Compound & Space group & Case & Functional & Remark & E_form [eV] \\
\hline
Ta2PdC & R-3m, rhombohedral & point defect v(Ta)^×, 28-atom supercell, elemental reference states & rev-vdW-DF2 & doubtful: it includes the strain energy of another functional's geometry & 3.33 \\